We ran r2SCAN on HSE06 geometries on a Si antisite on the C site complexed with a N-for-C substitution (Si(C)–N(C)) in 4H-carborundum (4H polytype, charge 0, spin 1/2, on the hexagonal site of C and the quasi-cubic site of C, about Cs symmetry) (remark: this charge is never the stable one) and found that its net spin on all the C atoms is 0.26 electrons, its net spin on all the N atoms is 0.06 electrons and its net spin on all the Si atoms is 0.68 electrons.

We ran DD-PBE0 on HSE06 geometries on a substitutional Hf impurity (Hf(C)) in cubic diamond (carbon) (charge +1, spin 1/2, about Cs symmetry) and found that its net spin on all the C atoms is 0.86 electrons and its net spin on all the Hf atoms is 0.14 electrons.